DFT results

When IrAgCd4Al2 (space group R3m) (constrained to the IrAgCd4In2 lattice) is calculated with DFT (r2SCAN), the average DOS within approximately ±0.2 eV of the Fermi level is 0.318 states/eV per atom.
We ran DFT-PBE on iron (Fe) (space group I4/mmm) (+2.4% [001] uniaxial strain) and found that its mean strain normal to the load axis is -0.383 %.
We ran DFT (r2SCAN) on CuAgIn5Sn (space group P4mm) (at 1.5 GPa) and found that its volume strain εV is -2.764 %.
When AuCrO2 (space group C2/m) is calculated with PET-OMat-S (machine-learned potential) (remark: doubtful: it relaxed to a cell whose proportions differ from the given one's by over 8%), the bulk modulus K is 152 GPa.
We ran DFT-PBE on Fe5Ni (space group Cmmm) (at 7.5 GPa) and found that its atomic volume is 11.4 Å³/atom.
We ran DFT (LDA) on KYSn2O6 (space group Amm2) (at 2.5 GPa) and found that its hole conductivity effective mass (directional harmonic mean) is 1.573 m_e.
We ran GFN1-xTB (tight binding) on Sn6O (space group P-31m) and found that its isotropic shear modulus μ (Hill approximation) is 29.71 GPa, its VRH Young's modulus is 84.63 GPa, its single-crystal elastic constant C11 is 260.2 GPa, its single-crystal elastic constant C12 is 151.1 GPa, its single-crystal elastic constant C13 is 145.6 GPa and its single-crystal elastic constant C33 is 267.1 GPa.
We ran SCAN on ordered Ga0.5Al1.5BN3 (space group P3m1) (at 12 GPa) and found that its atomic volume is 8.7 Å³/atom.
We ran PET-OMAD-S (machine-learned potential) on thallium monoselenide (TlSe) (space group P63/mmc) ((0001) in-plane biaxial strain of -0.5%) and found that its E_strain is 0.330 meV per atom and its mean in-plane normal stress in the tension-positive convention is -0.329 GPa.
We ran DFT-PBE on GaAlO3 (space group R-3) ((0001) in-plane biaxial strain of -0.75%) and found that its atomic volume is 9.3 Å³/atom.
When Eu4Rh7Pb6 (space group Im-3m) is calculated with PBE+U, the E_form is -0.30 eV per atom.
When ordered In0.75Ga0.25N (space group P3m1) is calculated with GFN1-xTB (tight binding), the atomic volume is 16.1 Å³/atom.
When InAlAsBi (space group Pm) is calculated with SevenNet-0 (machine-learned potential), the isotropic shear modulus μ (Hill approximation) is 12.53 GPa, the VRH Young's modulus is 34.16 GPa, the Poisson's ratio from the Hill-averaged bulk and shear moduli is 0.364, the speed of sound (longitudinal, polycrystalline) is 3.205 km/s, the polycrystalline transverse sound velocity is 1.483 km/s and the θD from the mean sound velocity is 158.3 K.
We ran PET-OMat-S (machine-learned potential) on VSi (space group F-43m) and found that its E_form is 0.99 eV per atom.
When wurtzite boron nitride is calculated with revPBE+D3(BJ), the bulk modulus K is 385 GPa. Experiment gives it a bulk modulus of 400 GPa (wurtzite, 300 K).
We ran DFT-PBEsol on ordered InGa0.5Al0.5Se3 (space group P-6m2) and found that its E_form is -0.46 eV per atom.